First-principles data

Within ωB97X-D3(BJ), gaseous MnCl(CO)2⁺ (sextet, cation of: dicarbonylchloromanganese) is found to have a Mn–Cl distance of 2.135 Å, a center–ligand internuclear distance R(Mn–C) of 2.281 Å, a C–Mn–C valence angle of 115 ° and a C–Mn–Cl valence angle of 123 °.
Within ωB97X-D3(BJ), gaseous MnCl(CO)5⁻ (doublet, anion of: pentacarbonylchloromanganese) is found to have a Mn–Cl distance of 2.885 Å, a shortest Mn–C bond length (central atom to ligand) of 1.792 Å, a longest center-to-ligand Mn–C distance of 1.851 Å, a C-Mn-C bond angle (min.) of 89 °, a maximum C-Mn-C angle of 162 ° and a min ∠C-Mn-Cl of 81 °.
Within ωB97X-D3(BJ), gaseous MnCl(CO)3⁻ (doublet, anion of: tricarbonylchloromanganese) is found to have a Mn–Cl distance of 2.243 Å, a shortest Mn–C bond length (central atom to ligand) of 1.769 Å, a longest center-to-ligand Mn–C distance of 1.798 Å, a C-Mn-C bond angle (min.) of 89 °, a maximum C-Mn-C angle of 100 ° and a min ∠C-Mn-Cl of 117 °.